formula & space group & theory & remark & result \\
\hline
Au(110)/NiFe$_{2}$O$_{4}$(100) [spinel (110)] stack & - & r2SCAN+rVV10 & - & shortest distance across 2.20 Å; interface dipole -0.317 eV \\
monoclinic LaY$_{2}$BiTa$_{2}$O$_{12}$ & P2/c & DFT-r2SCAN & - & calculated least direct gap 2.09 eV \\
hexagonal Ho$_{3}$Pt$_{2}$Al$_{4}$ & P$\bar{6}$ & DFT-PBEsol & - & shear modulus 48 GPa; Young's modulus 125 GPa \\
Al0.125Ga0.875As0.625Sb0.375/In0.5625Ga0.4375As0.8125Sb0.1875 on In0.5625Ga0.4375As0.8125Sb0.1875(001) & - & HSE06 + SOC & - & electron barrier from the first layer into the second -0.428 eV; hole barrier from the first layer into the second 0.146 eV; calculated first layer's gap 0.604 eV; calculated second layer's gap 0.321 eV \\
Mo$_{3}$B$_{2}$(100)/BeTe(110) stack & - & r2SCAN+rVV10 & this method failed a lab check: work of separation & work of separation 1.99 J/m² \\
1L SnO/Ca$_{2}$N & - & r2SCAN+rVV10 with HSE06 band edges & the sheet didn't stay whole; this method failed a lab check: a barrier's change between two contacts, against spectra & electron barrier 1.61 eV; hole barrier 2.38 eV \\
α-W(111)/BaF$_{2}$(111) stack & - & r2SCAN+rVV10 & - & shortest distance across 2.12 Å; interface dipole 2.23 eV \\
monoclinic Zr$_{12}$O$_{13}$ & C2 & DFT-r2SCAN & - & density 6.88 g/cm³; energy above competing phases 28 meV/atom \\